Computed values

Compound, System, Theory, Remark, ¹⁷O C_Q [MHz]
"amorphous mixed oxide of indium, gallium and zinc in the atomic proportions 10:1:1", "O atom (bonded to 3 In and 1 Zn at 1.89 to 2.37 Å), defect-free, quenched sample 7", HSE06 on r²SCAN geometries, such values missed their lab check; a learned potential made the glass, 2.60